* tetragonal Zr₂Sb (I4/mmm, tetragonal): r2SCAN, for the best-conducting or the mean polarisation lowest plasmon excitation energy (polarization-averaged or polarized along the best-conducting direction) 17.51 eV